Simulation summary

| compound | symmetry | functional | ΔHf [eV per atom] |
|---|---|---|---|
| ZrHfN2 | P4/mmm, no. 123 | RPBE | -1.6 |